TiN (Fm-3m), atomic fluorine adsorbed on the (100) surface, unreconstructed, with the step along [010], on the vicinal (501) surface with terraces 10.5 Å wide, one F per 8.4 Å of step, with F at the step, bonded to 1 Ti of the step's edge and 1 Ti of the step's foot
functional: DFT-PBEsol
remark: not checked against measurements
energy relative to the most stable terrace site: -0.88 eV

pristine AlN (10-10) facet, C atom (bonded to 3 C) of adsorbed Pt(MeCp)Me3 (with a ligand detached from its metal), coverage 1.08 per nm²
functional: r2SCAN+rVV10
remark: partly dissociated, with a bond stretched by over 18%
shortest C-C bond distance: 1.41 Å
max. C-C bond distance: 1.49 Å
z − z(top heavy atom of the adsorbate-free surface): 2.9 Å

corundum (Al2O3), Ca(Al)–Ga(Al) complex, charge -1, atom: Ga with 6 O at 1.88 to 2.12 Å, part of the defect
functional: HSE06 ΔSCF on r2SCAN geometries
remark: such values missed their lab check, which had only other elements
Ga 2p core-level shift with respect to Ga_Al in the 0 charge state: -0.46 eV

all-amorphous Al2O3-on-InGaZn4O7 stack, O atom (bonded to 1 Al at 1.80 Å, 1 Ga at 1.90 Å and 2 Zn at 2.01 to 2.19 Å; 2.6 Å from the defect's centre; 0.4 Å into the amorphous Al2O3 from the interface) at an O vacancy with added N (charge +2; spin moment 1 μB; 0.6 Å into the amorphous InGaZn4O7 from the interface) in a stack
functional: DFT-HSE06
remark: one small model of the interface; includes a wider rearrangement of the stack
ground-state intrinsic atomic orbital charge q_IAO of O: -1.03 e

Si2N2O on Si(001), N atom (bonded to 4 Si at 1.79 to 1.93 Å; 4.4 Å from the defect's centre; 0.6 Å into the amorphous Si2N2O from the interface) at an N vacancy (charge +1; 3.2 Å into the amorphous Si2N2O from the interface) in a stack
functional: PBEsol ΔSCF on HSE06 geometries
remark: atoms' shifts narrowly missed their lab check; one small model of the interface
N 1s BE shift (reference: mean peak position inside the amorphous Si2N2O, defect absent): 1.29 eV
nitrogen 1s chemical shift excluding final-state screening, referred to the average photoemission line inside the amorphous Si2N2O film without the defect: 1.79 eV
ΔBE(N 1s), final-state component, w.r.t. avg. BE inside defect-free a-Si2N2O: -0.50 eV

gas-phase dissociative ionization e⁻ + Zr(OMe)4(PH3) → Zr(OMe)4 + PH3⁺ + 2 e⁻
functional: r2SCAN-D4//ωB97X-D3(BJ)
remark: not checked against measurements
thermodynamic threshold (T = 0 K): 9.78 eV

Pd-doped Ir Σ5 (310)[001] symmetric tilt grain boundary (fcc), one solute atom per 0.94 nm²
functional: DFT-r2SCAN
remark: not checked against measurements
ΔE_seg,FS from substitutional bulk Ir, minimum-energy site on either fracture surface, negative if bound: -1.30 eV

Si0.5Ge0.5(100)-(2×1), with one H on each dimer atom, etch step (*Si)2Si(OH)2 + H2O(g) + H2O(g) → (*Si)Si(OH)3 + *SiH + H2O(g) (H2O breaking the Si-Si back bond, with a second H2O as the proton's relay; once the site has reacted with 1 H2O), at the Si that starts bonded to O at 1.64, O at 1.65, Si at 2.36 and Si at 2.36 Å, whose 2.36 Å bond breaks, 1.22 nm² cell
functional: r2SCAN+rVV10
remark: not checked against measurements; one random arrangement of the alloy
pre-reaction coadsorption energy of the two molecules (negative values indicate binding): -1.11 eV
net energy change from isolated reactants to isolated products: -0.87 eV
ΔEr for the most favorable site identified (isolated reactants → isolated products): -0.94 eV
energy of the adsorbed products relative to the separated reactants: -1.22 eV
desorption energy of the gas-phase product: 0.35 eV